A free-standing 1.13 nm thick (111) film of Pt (Fm-3m) (5 atomic layers, with 7.5 H atoms/nm² adsorbed in an ordered layer on the top face) was studied in PBEsol, where its perpendicular offset Δz of H above the highest-lying atom of the film equals 0.89 Å and its shortest H–Pt adsorbate–substrate distance equals 1.85 Å.

Within r2SCAN, a free-standing 0.76 nm thick (111) film of cubic CoSi (P213) (12-layer film with dissimilar terminations: Co on top, cut 0.71 Å above the Si layer below it, 3 H/nm² adsorbed as an ordered layer on the top surface) (remark: magnetic here, unlike the bulk, perhaps spuriously) is found to have a perpendicular offset Δz of H above the highest-lying atom of the film of -0.50 Å and a shortest H–Co adsorbate–substrate distance of 1.71 Å.